First-principles data

With PET-OMAD-S (machine-learned potential), we obtain for Cu₄SrBaO₄ in I4̄m2 a shear modulus (Hill average) of 24.50 GPa, a Young's modulus (Hill average) of 66.30 GPa, a highest zone-centre vibration of the computed cell of 596.2 cm⁻¹, an energy of mixing from BaCu2O2 and SrCu2O2 in the I41/amd structure of 7.660 meV/atom, a Poisson's ratio (Hill average) of 0.353 and a longitudinal speed of sound in a polycrystal of 4.270 km/s.

With PBEsol, we obtain for Nb3Mo2 in I4/mmm a lowest optical phonon at the zone centre (negative if imaginary) of 93.53 cm⁻¹, a resistivity from phonons at 300 K (in the basal plane) of 5.348 μΩ cm, a resistivity from phonons at 300 K (along c) of 7.349 μΩ cm, an electron-phonon coupling constant λ of 0.326 and an electrons' mean free path at 300 K of 12.03 nm. When Nb0.6Mo0.4 (alloy, bcc, Im-3m) is measured, the electron–phonon coupling constant is 0.41 (by McMillan's formula).

Calculations on AlLaSb₂S₆ in R3m with PET-OMAD-S+D3(BJ) (machine-learned potential) yield an elastic constant C44 of 15.04 GPa and a Poisson's ratio (Hill average) of 0.424.

With HSE12s, we obtain for CrNb₅ in Cmmm a volume of 17 Å³/atom.

With r2SCAN, we obtain for AlIn₃P₄ in R3m a volume of 24 Å³/atom.

Calculations on NbTa₃CN₃ in Pm with PET-OMAD-S (machine-learned potential) yield a shear modulus (Hill average) of 190.1 GPa, a Young's modulus (Hill average) of 471.3 GPa, a Poisson's ratio (Hill average) of 0.240, a longitudinal speed of sound in a polycrystal of 6.470 km/s, a transverse speed of sound in a polycrystal of 3.784 km/s and an elastic Debye temperature of 565.4 K.

With PET-OMat-S (machine-learned potential), we obtain for Pd₂NiNa₂ in C2/m a volume of 20 Å³/atom.

With HSE06, we obtain for CuAgCoTi in P4mm (under an applied pressure of 2 GPa) a density of states within about 0.2 eV of the Fermi level of 0.642 states/eV per atom and a mean Fermi velocity of 2.741 10⁵ m/s.